Simulation summary

Compound & Symmetry & Case & Method & Result \\
\hline
β-Si$_3$N$_4$ & P6$_3$/m, hexagonal & starting from the P63 structure & vdW-DF-C09 & energy relative to the I-43d structure -53.65 meV/atom \\
trigonal Cd$_3$O$_2$Se & P-3m1, trigonal & - & PBEsol & volume 15.7 Å³ per atom \\
Nb2CoNi & Pmmm & on the lattice of Mo2CoNi & LDA & density of states within about 0.2 eV of the Fermi level 0.933 states/eV per atom; mean Fermi velocity 4.016 10⁵ m/s \\
CdZn4Se5 & I-4m2 & - & PET-MAD-S 1.6 (machine-learned potential) & energy of formation -0.84 eV per atom \\